Simulation summary

| formula | space group | system | functional | remark | surface formation energy [J m-2] |
|---|---|---|---|---|---|
| GeSiC | I4₁md | (110) surface, 14.2 Å thick film | vdW-DF2 | doubtful: it includes the strain energy of another functional's geometry | 1.05 |
| HfTa4C5 | I4/mmm | (110) surface, 8.9 Å film | GAM | doubtful: it includes the strain energy of another functional's geometry | 1.14 |
| La₆RhSn₂ | P6̄2m | (101̄0) surface, 14.7 Å thick film | PBEsol | - | 0.95 |
| CaPb₄S₅ | Immm | (010) surface, 8.8 Å thick film | HSEsol | doubtful: it includes the strain energy of another functional's geometry | 0.34 |